First-principles data

LuCuO3 (lutetium copper oxide) (Pbcm); r²SCAN+U+rVV10; net spin moment: 0.00 μB/atom
BaPdF5 (barium palladium fluoride) (C2/c); DFT-r2SCAN; net spin moment: 0.00 μB/atom